Calculated properties

diamond (C), substitutional gold (Au_C), charge +1, spin 1, about C3v symmetry, nucleus: Au with 7 C at 1.90 to 2.52 Å, part of the defect and with the most spin | r²SCAN on HSE06 geometries (remark: transition-metal guests' couplings missed their lab check; the orbital term is left out, and may be large) | isotropic part of the ¹⁹⁷Au hyperfine tensor -75.2 MHz | b(¹⁹⁷Au) (A∥ = A_iso + 2b) -20.6 MHz
Si-I, germanium-gold pair (Ge_Si–Au_Si), charge 0, spin 3/2, about C3v symmetry, nucleus: Au with 3 Si at 2.42 Å and 1 Ge at 2.52 Å, part of the defect and with the most spin | r²SCAN on HSE06 geometries (remark: transition-metal guests' couplings missed their lab check; the ground state is unsure; the orbital term is left out, and may be large) | isotropic part of the ¹⁹⁷Au hyperfine tensor -44.5 MHz | b(¹⁹⁷Au) (A∥ = A_iso + 2b) -0.71 MHz